Simulation summary

Cu(acac)2 adsorbed on Al-terminated θ-CuAl2(001), acac: acetylacetonate
functional: detailed balance with unit sticking on rev-vdW-DF2
remark: this method missed its lab check on binding energies; a bond is so stretched that an adsorbate may be little more than its pieces
log10 of the desorption rate constant in s⁻¹ (200 °C): -27.4
log10 of the desorption rate constant in s⁻¹ (300 °C): -19.2
log10 of the desorption rate constant in s⁻¹ (400 °C): -13.5